DFT results

[r2SCAN+U] Ba2MnTaO6 in No. 139: density = 7.48 g/cm³, energy above competing phases = 2 meV/atom